Q: What does optB88-vdW give for vacancy-ordered double perovskite cesium titanium(IV) bromide?
A: The volume per atom is 34.1 Å3/atom.

Q: What does PBEsol give for HfAgGa2 [P4/mmm]?
A: The near-Fermi-level density of states (DOS, window half-width ≈ 0.2 eV) is 0.320 states/eV per atom, the isotropically averaged Drude plasma energy is 5.290 eV, the bare in-plane plasma frequency ωp,ab is 4.862 eV, the Drude plasma energy ħω_p along the c axis is 6.057 eV, the ρ0λ averaged over transport directions is 13.98 10⁻¹⁶ Ω m² and the ρ0λ within the basal plane is 17.08 10⁻¹⁶ Ω m².

Task: estimate the HSE06 result for PdCaO3 [R-3] (remark: doubtful).
Answer: directionally averaged hole effective mass (harmonic mean) 3.467 m₀

Q: What does HSE06+D3 give for LaHBrI [R3m]?
A: The lowest zone-centre optic mode frequency (negative when imaginary) is 81.02 cm⁻¹.